Computed values

CuAgS₄O₁₀ in P-1, keeping the CuAgSe₄O₁₀ lattice by PBEsol+DMFT → largest local d moment surviving at long times in the paramagnet 0.606 μ_B, maximum instantaneous local moment of a d shell 0.915 μ_B
TiAlO₃ in R-3, keeping the TiRuO₃ lattice by PBEsol+DMFT → largest local d moment surviving at long times in the paramagnet 0.908 μ_B, maximum instantaneous local moment of a d shell 1.322 μ_B
L12 Ni3Ge in Pm-3m by PBEsol+DMFT → largest local d moment surviving at long times in the paramagnet 0.085 μ_B, maximum instantaneous local moment of a d shell 1.005 μ_B, mass enhancement m*/m 1.560
Zr₂Ni₂AlSb in I-42d by PBEsol+DMFT → largest local d moment surviving at long times in the paramagnet 0.000 μ_B, maximum instantaneous local moment of a d shell 1.008 μ_B
LaCo2PtAl2 in Cccm by PBEsol+DMFT → largest local d moment surviving at long times in the paramagnet 0.322 μ_B, maximum instantaneous local moment of a d shell 1.446 μ_B, mass enhancement m*/m 1.440
TaVN₂ in Pmn2₁ by PBEsol+DMFT → largest local d moment surviving at long times in the paramagnet 0.240 μ_B, maximum instantaneous local moment of a d shell 1.737 μ_B, mass enhancement m*/m 1.233
Co2GaGe in Fm-3m, +3% biaxial strain in the (001) plane by PBEsol+DMFT → largest local d moment surviving at long times in the paramagnet 0.334 μ_B, maximum instantaneous local moment of a d shell 1.390 μ_B, mass enhancement m*/m 1.629
YFe2SiP in I4mm by PBEsol+DMFT → largest local d moment surviving at long times in the paramagnet 0.176 μ_B, maximum instantaneous local moment of a d shell 1.664 μ_B, mass enhancement m*/m 1.277
V₂CGe MAX phase by PBEsol+DMFT → largest local d moment surviving at long times in the paramagnet 0.144 μ_B, maximum instantaneous local moment of a d shell 1.789 μ_B, mass enhancement m*/m 1.192
LiNi2AsP in Cmcm by PBEsol+DMFT → largest local d moment surviving at long times in the paramagnet 0.072 μ_B, maximum instantaneous local moment of a d shell 0.987 μ_B, mass enhancement m*/m 1.234
MgV2Te4 in C2/m by PBEsol+DMFT → largest local d moment surviving at long times in the paramagnet 2.272 μ_B, maximum instantaneous local moment of a d shell 2.698 μ_B
Sr2NiAl2Ga in P-6m2, on the lattice of Sr2PdAl2Ga by PBEsol+DMFT → largest local d moment surviving at long times in the paramagnet 0.066 μ_B, maximum instantaneous local moment of a d shell 0.957 μ_B, mass enhancement m*/m 1.103
ZrTaNb2N4 in P3m1 by PBEsol+DMFT → largest local d moment surviving at long times in the paramagnet 0.031 μ_B, maximum instantaneous local moment of a d shell 1.569 μ_B, mass enhancement m*/m 1.029
NbC in Amm2 by PBEsol+DMFT → largest local d moment surviving at long times in the paramagnet 0.128 μ_B, maximum instantaneous local moment of a d shell 1.658 μ_B, mass enhancement m*/m 1.081
VB₂ in R-3m, keeping the WB₂ lattice by PBEsol+DMFT → largest local d moment surviving at long times in the paramagnet 0.099 μ_B, maximum instantaneous local moment of a d shell 1.793 μ_B, mass enhancement m*/m 1.216
NbMoSeTe₃ in P3m1, biaxially strained by +3% in the (0001) plane by PBEsol+DMFT → largest local d moment surviving at long times in the paramagnet 0.351 μ_B, maximum instantaneous local moment of a d shell 1.809 μ_B, mass enhancement m*/m 1.216
CoSi2 in I4/mcm, at 6 GPa by PBEsol+DMFT → largest local d moment surviving at long times in the paramagnet 0.053 μ_B, maximum instantaneous local moment of a d shell 1.310 μ_B, mass enhancement m*/m 1.145
MnIr₂ in Cmmm, ε_[010] = +1.2%, uniaxial by PBEsol+DMFT → largest local d moment surviving at long times in the paramagnet 2.641 μ_B, maximum instantaneous local moment of a d shell 3.116 μ_B
PdAu₃ in Pmm2 by PBEsol+DMFT → largest local d moment surviving at long times in the paramagnet 0.012 μ_B, maximum instantaneous local moment of a d shell 0.610 μ_B, mass enhancement m*/m 1.016
CoInO₄ in P2₁/c by PBEsol+DMFT → largest local d moment surviving at long times in the paramagnet 1.785 μ_B, maximum instantaneous local moment of a d shell 2.218 μ_B
RuB₂ in Pmmn, biaxially strained by -0.5% in the (100) plane by PBEsol+DMFT → largest local d moment surviving at long times in the paramagnet 0.000 μ_B, maximum instantaneous local moment of a d shell 1.502 μ_B, mass enhancement m*/m 1.073
RuPSe in P2₁/c by PBEsol+DMFT → largest local d moment surviving at long times in the paramagnet 0.000 μ_B, maximum instantaneous local moment of a d shell 1.426 μ_B
PdPtGe in F-43m by PBEsol+DMFT → largest local d moment surviving at long times in the paramagnet 0.024 μ_B, maximum instantaneous local moment of a d shell 0.748 μ_B, mass enhancement m*/m 1.015
Co₆ZnGaSi₄ in P6/mmm by PBEsol+DMFT → largest local d moment surviving at long times in the paramagnet 0.289 μ_B, maximum instantaneous local moment of a d shell 1.353 μ_B, mass enhancement m*/m 1.526
NbTa4 in I4/mmm by PBEsol+DMFT → largest local d moment surviving at long times in the paramagnet 0.119 μ_B, maximum instantaneous local moment of a d shell 1.737 μ_B, mass enhancement m*/m 1.024
SrIrFeGe₂ in F222 by PBEsol+DMFT → largest local d moment surviving at long times in the paramagnet 1.212 μ_B, maximum instantaneous local moment of a d shell 2.064 μ_B, mass enhancement m*/m 2.173
MoSi2-type Zr2Pd in I4/mmm, +1.5% shear strain between [110] and [001] by PBEsol+DMFT → largest local d moment surviving at long times in the paramagnet 0.024 μ_B, maximum instantaneous local moment of a d shell 0.796 μ_B, mass enhancement m*/m 1.009
B20 CrSi by PBEsol+DMFT → largest local d moment surviving at long times in the paramagnet 0.585 μ_B, maximum instantaneous local moment of a d shell 2.020 μ_B, mass enhancement m*/m 1.573
Mo6Ge2P in P-62m by PBEsol+DMFT → largest local d moment surviving at long times in the paramagnet 0.177 μ_B, maximum instantaneous local moment of a d shell 1.782 μ_B, mass enhancement m*/m 1.137
Zr₃MoAu₂ in P4/mmm by PBEsol+DMFT → largest local d moment surviving at long times in the paramagnet 0.126 μ_B, maximum instantaneous local moment of a d shell 1.724 μ_B, mass enhancement m*/m 1.031
Nb₃Ni in Pm-3n by PBEsol+DMFT → largest local d moment surviving at long times in the paramagnet 0.124 μ_B, maximum instantaneous local moment of a d shell 1.744 μ_B, mass enhancement m*/m 1.205
Ta₂CuRuNi₂Ga₂ in C222, keeping the V₂CuRuNi₂Ga₂ lattice by PBEsol+DMFT → largest local d moment surviving at long times in the paramagnet 0.077 μ_B, maximum instantaneous local moment of a d shell 1.449 μ_B, mass enhancement m*/m 1.124